DFT results

[GGA-PBEsol] (100)-oriented monoclinic VCoS3 surface (#11), t_film = 11.6 Å (remark: doubtful: the average over energy may be far from the value at the Fermi level itself, and can even change the other way): density of states within about 0.2 eV of the Fermi energy = 0.660 states/eV per atom
[SCAN+rVV10] orthorhombic AuLa (#62): density of states within about 0.2 eV of the Fermi energy = 0.758 states/eV per atom